Simulation summary

Compound, Symmetry, Case, Functional, Remark, Result
H2SO4-promoted aqueous-phase hydrolysis of the Si-O linkage in the SiF3-OSi(OH)3 cluster representing SiO2, -, "microsolvated by 3 additional H2O, c(preassociated etchant) = 1 mol/L, associative path", ωB97M-V/SMD//B3LYP-D4, this method missed its lab check, "electronic part (gas phase) of the Gibbs activation barrier at 25 °C 1.6 kJ/mol; solvation part of ΔG_act (continuum model, T = 25 °C) -24.0 kJ/mol; ΔZPVE term in ΔG‡ (25 °C) 9.8 kJ/mol; thermal enthalpy correction to ΔG‡ (excluding ZPE) at 25 °C -1.6 kJ/mol; entropic contribution (−TΔS‡) to the Gibbs free energy of activation at 25 °C 60.6 kJ/mol"
pair of neutral B and As atoms in vacuum, -, "lowest-lying state found, classical elastic scattering, repulsive part of the interaction, vs. relative kinetic energy", scalar-relativistic PBE0, not checked against measurements, σ_m at 100 eV 2.12 Å²; σ_m at 300 eV 1.13 Å²; σ_m at 1000 eV 0.516 Å²; σ_m at 3000 eV 0.206 Å²
CdTe, F-43m, "Co on Cd's site at the intrinsic stacking fault on (111), charge 0", PBEsol on r2SCAN geometries, not checked against measurements, "E_seg at the site nearest the fault plane, negative for binding 0.031 eV; E_seg at the most stable site near the fault, negative for binding 0.004 eV"
gas-phase reaction Al(OAc)3 → Al(OAc)2 + OAc, -, -, a collision-limit estimate on ωB97M-V//PBE0-D3(BJ), not checked against measurements, "log10(k∞,max/s⁻¹) at 200 °C -46.1; log10(k∞,max/s⁻¹) at 300 °C -34.5; log10(k∞,max/s⁻¹) at 400 °C -26.4"
interstitial N at the coincidence interface of Si-terminated CoSi2(111) with N-terminated WC-type TaN(0001), -, "one solute atom per 0.86 nm², matched at 7:12 surface cells, rotated by 10.9°, TaN strained by -2.2% and -2.2%", RPBE, "the same calculation in r2SCAN missed its lab check; an idealized interface, with no sites tried inside the TaN; a lower structure may exist; the clean interface may be only metastable; the conductor would break within itself first; the fracture surfaces are metastable", "free-surface minus interface segregation energy per solute atom (Rice-Wang, negative = embrittling), with the solute on the CoSi2 fracture surface 1.05 eV"
rocksalt-structured AlN with 6.25% of its cation sites taken by Zn and 2.08% by Mo, -, "fully relaxed Al44Zn3MoN48 supercell, one special quasi-random structure", DFT-r2SCAN, not checked against measurements, lattice constant a 4.067 Å
otherwise hydrogen-covered germanium (001)-(2×1) surface, -, "reaction Ge2H6(g) → GeH3* + GeH3* (dissociative adsorption; GeH3 goes to the Ge atom and GeH3 to the Si atom) at the two atoms of one dimer (bare Ge and bare Si), 2.56 nm² surface cell", rev-vdW-DF2//r2SCAN+rVV10, not checked against measurements; other bonds change too; the product isn't quite the equation's, reaction energy from separated reactants to product -0.86 eV
adlayer of iPr-amd on Al-terminated θ-CuAl2(001), -, "1.83 nm² cell, iPr-amd: N,N'-diisopropylacetamidinate", RPBE//rev-vdW-DF2, not checked against measurements, "integral formation energy per adsorbate at 0.5 nm⁻² coverage, vs. CH4(g), NH3(g) and H2(g) 7.70 eV; integral formation energy per adsorbate at 1.1 nm⁻² coverage, vs. CH4(g), NH3(g) and H2(g) 7.78 eV; integral formation energy per adsorbate at 1.6 nm⁻² coverage, vs. CH4(g), NH3(g) and H2(g) 8.05 eV; integral formation energy per adsorbate at 2.2 nm⁻² coverage, vs. CH4(g), NH3(g) and H2(g) 9.27 eV"
SH⁻ formation via B atom loss upon electron attachment to gas-phase B(SH), -, -, r2SCAN-D4//ωB97X-D3(BJ), not checked against measurements, thermodynamic threshold (T = 0 K) 1.86 eV
"amorphous SiOCN (hydrogen content 11 at.%, cell composition Si40O40N18C10H14)", -, "reaction Si-N + H2 → Si-H + H-N of one molecule with one Si-N bond, at one 1.73 Å bond picked as typical, with the attacked Si bonded to 2 O, 1 N and 1 C, and the leaving N to 3 Si at angles of 116° and 118° to the bond, in the product", r2SCAN+rVV10, the glass is a bond-switching model; the attacked bond doesn't fully break, q_Bader(attacked Si) 2.99 e; net atomic charge of the leaving N from Bader analysis -2.00 e; Bader charge on the attacking H atom of the molecule -0.68 e; Bader charge on the transferred H atom 0.44 e
the gas-phase dissociative ionization e⁻ + ZrCl3(OEt) → ZrCl3 + OEt⁺ (rearranged) + 2 e⁻, -, -, B2GP-PLYP-D3(BJ)//ωB97X-D3(BJ), not checked against measurements, thermodynamic threshold (T = 0 K) 11.42 eV
alpha-aluminum(III) oxide, R-3c, "F–H complex (F_O–H_i), charge -2, atom: Al with 1 H at 1.54 Å, 1 F at 1.83 Å and 3 O at 1.86 to 2.31 Å, 1.3 Å from the defect", PBEsol ΔSCF on r2SCAN geometries, "such values missed their lab check, which had only other elements", Al 2p binding energy shift with respect to the pristine bulk -2.03 eV
Sc replacing Al at the 180° (21-30) DW in wurtzite-phase AlN, -, "IDB*-type boundary kinked every 2½ cells, advancing by displacement of its kinks, defect in the 0 charge state, 123 Å² of wall per defect", r2SCAN on r2SCAN+rVV10 geometries, not checked against measurements, "binding energy of the defect to the domain wall, positive for attraction 0.073 eV; magnitude of ΔE between the domains on either side of the wall 0.000 eV"
pair of neutral Ar and V atoms in vacuum, -, for the lowest-energy unrestricted determinant found, scalar-relativistic MP2, unlike r2SCAN's, number of excess majority-spin electrons at a distance of 0.8 Å 1; number of excess majority-spin electrons at a distance of 1.3 Å 3; number of excess majority-spin electrons at a distance of 1.4 Å 3
amorphous indium-zinc oxide (5:1 In:Zn), -, "O atom (bonded to 3 In and 1 Zn; 3.53 Å from the defect) at an O vacancy holding two H (charge 0; as two H on metals; the missing O was bonded to 4 In and 1 Zn; nearest metals Zn at 1.7 Å, In at 2.4 Å, In at 2.6 Å, In at 2.7 Å and In at 2.7 Å)", HSE06 on r2SCAN geometries, such values missed their lab check; a learned potential made the glass, nuclear quadrupole coupling constant C_Q of ¹⁷O -1.57 MHz
amorphous 4:2:3 indium-gallium-zinc oxide, -, "O atom (bonded to 2 In and 1 Ga; 3.44 Å from the defect) at an O vacancy holding one H (charge -1; as H on metal; the missing O was bonded to 2 In and 1 Ga; nearest metals Ga at 1.7 Å, In at 2.1 Å, Zn at 2.7 Å, In at 3.4 Å and Zn at 3.5 Å)", LAK on r2SCAN geometries, "such values missed their lab check; a learned potential made the glass; it may ionize in a larger cell; metals trap two of the electrons, and in HSE06 such forms are almost never as stable as charge +1; includes a lasting rearrangement of the glass", nuclear quadrupole coupling constant C_Q of ¹⁷O 4.17 MHz